Computed values

ordered Sc$_{1.5}$In$_{0.5}$N (P6$_{3}$/mmc, #194)
functional: r²SCAN
density: 5.08 g cm⁻³
formation energy with respect to competing phases: 6 meV per atom
cohesive energy of the solid: 5.65 eV/atom
density of states at the Fermi level: 0.34 per eV per atom

CdInAsS (R3m), (10-14) surface
functional: r2SCAN+rVV10
surface energy: 0.79 J/m²

CaGeTe$_{2}$ (R$\bar{3}$m, #166)
functional: r²SCAN
magnetic moment: 0.00 μB per atom

gamma-germanium nitride (Fd$\bar{3}$m, #227)
functional: HSE06 with spin-orbit coupling
HSE06 direct–fundamental gap difference including SOC: 0.05 eV
decrease in the HSE06 bandgap on including SOC: 0.02 eV

CsP$_{3}$O$_{8}$ (P$\bar{1}$, #2), element: P, site: P3
functional: BSE on r2SCAN
redshift of the first phosphorus K-edge peak from the conduction band onset by the Bethe-Salpeter equation: 2.2 eV
P K-edge linear dichroism: 1.64 Mb

ordered In$_{0.75}$Al$_{1.25}$O$_{3}$ (Ia$\bar{3}$d, #230)
functional: r2SCAN with independent particles and HSE06's gap, at 589 nm
double refraction at 589 nm (if that is longer than the direct-gap wavelength): 0.000
index of refraction at λ = 589 nm (if hν is below the direct bandgap): 1.87

Al$_{2}$SeS$_{2}$ (I4$_{1}$md, #109)
functional: Boltzmann equation in r2SCAN
off-diagonal fraction κ$_{OD}$/κ$_{L}$ at 300 K (BTE, r2SCAN): 2.11 %
κ$_{L}$,max/κ$_{L}$,min (r2SCAN, 300 K): 1.02
κ$_{lat}$ along the lowest-conductivity axis (T = 300 K, r²SCAN): 5.43 W/m·K
mean relative phonon linewidth at 300 K (r2SCAN): 1.2 %
average lattice thermal conductivity at 300 K from the Boltzmann transport equation with r2SCAN: 5.46 W/m·K

TiLi$_{11}$P$_{5}$ (Cm, #8)
functional: PBEsol
heat of formation: -0.73 eV/atom

Au$_{4}$SO$_{4}$Te (P2$_{1}$3, #198)
functional: r²SCAN
volume: 16.7 Å3/atom

Fe3ZnC (R-3m), (10-11) surface
functional: r²SCAN
surface energy: 1.95 J/m²

rutile germanium dioxide (P4$_{2}$/mnm, #136), $\mathrm{Sb_{Ge}}$ center
functional: a hydrogen-like model (on r2SCAN's band mass)
remark: a hydrogen-like estimate
donor transition level below the conduction band minimum: 0.02 eV
deepest defect energy level (above the VBM or below the CBM, whichever is closer): 0.02 eV

CoMnB(131) surface (Fmmm, #69)
functional: r²SCAN
surface energy: 2.37 J/m²